- SbGa₃N₂As₂ (P3m1): DFT (r2SCAN) density of states within about 0.2 eV of the Fermi level 0.224 states/eV per atom
- Cr₂Ti₃ (R3̄m): DFT-LDA density of states within about 0.2 eV of the Fermi level 1.059 states/eV per atom